Relaxed structures from a DFT study of Be on Ga's site next to Sn on Ga's site in GaAs (F-43m)

They can include metastable forms, forms that only their symmetry keeps from distorting, and reference structures, such as a clean host or a free molecule. Many lattices were held, and may come from another functional. Learned potentials proposed many of the starting structures, and made any amorphous part.

A supercell with the defect (32 As, 1 Be, 30 Ga and 1 Sn atoms), relaxed in r2SCAN:
64
Lattice="0 0 -11.3358 11.3362 0 0 0 -11.3362 0" pbc="T T T"
Ga 2.844 -8.508 -11.332
Ga 8.507 -2.844 -11.332
Ga 0.013 -0.014 -11.331
As 1.435 -9.942 -9.907
As 7.076 -9.916 -9.931
As 4.251 -7.076 -9.911
As 9.915 -7.076 -9.931
As 1.43 -4.266 -9.919
As 7.075 -4.251 -9.911
As 4.265 -1.43 -9.92
As 9.941 -1.435 -9.907
Ga 0.03 -8.47 -8.537
Ga 5.663 -8.501 -8.504
Ga 8.501 -5.663 -8.505
Ga 2.864 -5.636 -8.469
Ga 5.637 -2.864 -8.469
Ga 0.033 -2.849 -8.488
Ga 2.848 -0.034 -8.488
Ga 8.469 -0.031 -8.537
As 9.845 -9.846 -7.165
As 4.263 -9.933 -7.084
As 1.424 -7.075 -7.083
As 7.067 -7.067 -7.09
As 9.933 -4.264 -7.084
As 7.075 -1.425 -7.083
As 4.168 -4.168 -7.01
As 1.608 -1.609 -7.047
Ga 2.869 -8.476 -5.69
Ga 5.631 -5.63 -5.7
Ga 8.477 -2.869 -5.69
Sn 0.035 -0.035 -5.7
Ga 8.467 -8.466 -5.645
Ga 0.04 -5.637 -5.644
Be 2.887 -2.887 -5.617
Ga 5.637 -0.04 -5.644
As 7.072 -9.931 -4.253
As 4.258 -7.068 -4.253
As 9.931 -7.072 -4.252
As 7.068 -4.259 -4.252
As 1.504 -4.178 -4.337
As 4.178 -1.505 -4.337
As 1.502 -9.863 -4.169
As 9.862 -1.502 -4.169
Ga 2.811 -5.638 -2.866
Ga 5.639 -2.81 -2.866
Ga 8.475 -11.32 -2.805
Ga 5.663 -8.497 -2.84
Ga 11.32 -8.475 -2.805
Ga 8.497 -5.663 -2.839
Ga 0.07 -2.897 -2.837
Ga 2.896 -0.071 -2.837
As 4.26 -9.93 -1.421
As 9.928 -9.928 -1.405
As 1.433 -7.077 -1.415
As 7.084 -7.085 -1.42
As 4.256 -4.256 -1.432
As 9.93 -4.261 -1.42
As 1.43 -1.431 -1.413
As 7.077 -1.433 -1.415
Ga 8.5 -8.5 -0.006
Ga 0.011 -5.668 -0.002
Ga 5.664 -5.665 -0.004
Ga 2.849 -2.849 0.001
Ga 5.667 -0.011 -0.003

A supercell with the defect (32 As, 1 Be, 30 Ga and 1 Sn atoms), relaxed in HSE06:
64
Lattice="0 0 -11.3358 11.3362 0 0 0 -11.3362 0" pbc="T T T"
Ga 2.843 -8.506 -11.332
Ga 8.506 -2.843 -11.333
Ga 0.012 -0.012 -11.332
As 1.433 -9.941 -9.908
As 7.077 -9.918 -9.929
As 4.251 -7.076 -9.909
As 9.917 -7.077 -9.929
As 1.43 -4.265 -9.919
As 7.075 -4.251 -9.91
As 4.265 -1.43 -9.918
As 9.94 -1.434 -9.908
Ga 0.032 -8.471 -8.535
Ga 5.665 -8.502 -8.503
Ga 8.502 -5.665 -8.503
Ga 2.866 -5.635 -8.466
Ga 5.635 -2.866 -8.466
Ga 0.033 -2.847 -8.488
Ga 2.847 -0.033 -8.488
Ga 8.47 -0.033 -8.535
As 9.849 -9.85 -7.162
As 4.263 -9.934 -7.085
As 1.425 -7.075 -7.082
As 7.067 -7.067 -7.089
As 9.934 -4.263 -7.085
As 7.075 -1.425 -7.082
As 4.163 -4.163 -7.004
As 1.604 -1.605 -7.043
Ga 2.871 -8.478 -5.689
Ga 5.629 -5.629 -5.699
Ga 8.478 -2.871 -5.69
Sn 0.036 -0.036 -5.699
Ga 8.468 -8.468 -5.644
Ga 0.043 -5.635 -5.644
Be 2.882 -2.882 -5.621
Ga 5.635 -0.043 -5.643
As 7.071 -9.933 -4.253
As 4.259 -7.07 -4.251
As 9.933 -7.071 -4.253
As 7.07 -4.26 -4.251
As 1.51 -4.172 -4.342
As 4.172 -1.51 -4.342
As 1.498 -9.866 -4.175
As 9.866 -1.498 -4.174
Ga 2.812 -5.636 -2.869
Ga 5.636 -2.812 -2.869
Ga 8.475 -11.322 -2.805
Ga 5.665 -8.499 -2.837
Ga 11.322 -8.476 -2.806
Ga 8.499 -5.665 -2.837
Ga 0.073 -2.895 -2.839
Ga 2.895 -0.072 -2.839
As 4.258 -9.93 -1.422
As 9.927 -9.927 -1.407
As 1.432 -7.075 -1.417
As 7.086 -7.086 -1.418
As 4.256 -4.256 -1.432
As 9.93 -4.258 -1.422
As 1.429 -1.429 -1.413
As 7.074 -1.433 -1.417
Ga 8.502 -8.502 -0.004
Ga 0.01 -5.667 -0.002
Ga 5.665 -5.666 -0.003
Ga 2.849 -2.848 0.001
Ga 5.667 -0.01 -0.002

A supercell with the defect (32 As, 1 Be, 30 Ga and 1 Sn atoms), relaxed in PBEsol:
64
Lattice="0 0 -11.3358 11.3362 0 0 0 -11.3362 0" pbc="T T T"
Ga 2.842 -8.507 -11.332
Ga 2.849 -2.849 -11.334
Ga 8.507 -2.842 -11.332
Ga 0.012 -0.012 -11.329
As 1.436 -9.943 -9.906
As 7.075 -9.916 -9.931
As 4.25 -7.075 -9.91
As 9.915 -7.076 -9.931
As 1.429 -4.266 -9.919
As 7.075 -4.251 -9.911
As 4.265 -1.43 -9.919
As 9.943 -1.437 -9.905
Ga 0.033 -8.469 -8.537
Ga 5.663 -8.502 -8.504
Ga 8.501 -5.663 -8.504
Ga 2.864 -5.637 -8.468
Ga 5.637 -2.864 -8.468
Ga 0.038 -2.847 -8.484
Ga 2.846 -0.038 -8.484
Ga 8.47 -0.033 -8.537
As 9.842 -9.842 -7.17
As 4.264 -9.935 -7.085
As 1.426 -7.075 -7.082
As 7.064 -7.064 -7.09
As 9.934 -4.264 -7.085
As 7.075 -1.426 -7.082
As 4.159 -4.159 -7.011
As 1.621 -1.622 -7.036
Ga 2.871 -8.478 -5.689
Ga 5.626 -5.626 -5.703
Ga 8.478 -2.871 -5.689
Sn 0.035 -0.035 -5.702
Ga 8.466 -8.466 -5.645
Ga 0.042 -5.637 -5.644
Be 2.891 -2.891 -5.612
Ga 5.637 -0.042 -5.644
As 7.07 -9.933 -4.254
As 4.258 -7.066 -4.252
As 9.932 -7.071 -4.253
As 7.066 -4.259 -4.253
As 1.51 -4.173 -4.346
As 4.173 -1.511 -4.346
As 1.505 -9.861 -4.166
As 9.861 -1.506 -4.166
Ga 2.809 -5.637 -2.867
Ga 5.637 -2.809 -2.867
Ga 8.475 -11.321 -2.804
Ga 5.664 -8.497 -2.839
Ga 11.32 -8.475 -2.804
Ga 8.497 -5.664 -2.839
Ga 0.076 -2.896 -2.838
Ga 2.896 -0.076 -2.839
As 4.257 -9.929 -1.424
As 9.927 -9.928 -1.405
As 1.431 -7.074 -1.415
As 7.084 -7.085 -1.419
As 4.254 -4.255 -1.434
As 9.929 -4.257 -1.424
As 1.43 -1.43 -1.411
As 7.074 -1.432 -1.415
Ga 8.501 -8.501 -0.005
Ga 0.007 -5.666 -0.003
Ga 5.664 -5.664 -0.004
Ga 5.665 -0.008 -0.004

A supercell with the defect (32 As, 1 Be, 30 Ga and 1 Sn atoms), relaxed in RPBE:
64
Lattice="0 0 -11.3358 11.3362 0 0 0 -11.3362 0" pbc="T T T"
Ga 2.841 -8.507 -11.332
Ga 2.851 -2.851 -11.334
Ga 8.507 -2.842 -11.332
Ga 0.011 -0.012 -11.328
As 1.437 -9.946 -9.903
As 7.076 -9.917 -9.932
As 4.25 -7.074 -9.909
As 9.916 -7.076 -9.932
As 1.43 -4.267 -9.919
As 7.074 -4.25 -9.909
As 4.266 -1.43 -9.918
As 9.946 -1.438 -9.903
Ga 0.035 -8.469 -8.537
Ga 5.664 -8.503 -8.505
Ga 8.502 -5.664 -8.505
Ga 2.866 -5.634 -8.464
Ga 5.634 -2.865 -8.464
Ga 0.042 -2.845 -8.48
Ga 2.844 -0.042 -8.48
Ga 8.469 -0.035 -8.537
As 9.843 -9.843 -7.169
As 4.265 -9.937 -7.086
As 1.426 -7.075 -7.081
As 7.063 -7.063 -7.091
As 9.936 -4.266 -7.085
As 7.076 -1.426 -7.08
As 4.15 -4.149 -6.999
As 1.627 -1.628 -7.025
Ga 2.872 -8.48 -5.691
Ga 5.623 -5.623 -5.705
Ga 8.48 -2.872 -5.69
Sn 0.035 -0.037 -5.703
Ga 8.465 -8.465 -5.643
Ga 0.047 -5.632 -5.642
Be 2.889 -2.888 -5.613
Ga 5.633 -0.046 -5.642
As 1.519 -4.161 -4.354
As 4.161 -1.519 -4.353
As 7.068 -9.935 -4.254
As 4.258 -7.066 -4.253
As 9.935 -7.068 -4.254
As 7.065 -4.259 -4.253
As 1.503 -9.863 -4.168
As 9.862 -1.504 -4.166
Ga 2.806 -5.634 -2.872
Ga 5.634 -2.807 -2.872
Ga 8.474 -11.32 -2.805
Ga 5.663 -8.496 -2.84
Ga 11.319 -8.475 -2.806
Ga 8.497 -5.663 -2.84
Ga 0.08 -2.894 -2.841
Ga 2.894 -0.08 -2.841
As 4.254 -9.93 -1.427
As 9.928 -9.929 -1.405
As 1.432 -7.073 -1.417
As 7.086 -7.086 -1.419
As 4.256 -4.257 -1.436
As 9.93 -4.255 -1.427
As 1.43 -1.43 -1.407
As 7.073 -1.433 -1.416
Ga 8.502 -8.502 -0.006
Ga 0.007 -5.664 -0.005
Ga 5.665 -5.665 -0.004
Ga 5.664 -0.007 -0.005
